Computed values

With DD-PBE0, we obtain for a substitutional chlorine impurity (Cl_O) in amorphous InGaZnO4 (at an O site originally bonded to Zn at 1.97 Å, In at 2.06 Å, In at 2.20 Å, In at 2.21 Å) (remark: a learned potential made the glass; not checked against measurements; one site in one model) a trap depth Ec − Et (1+/1−) of -0.01 eV.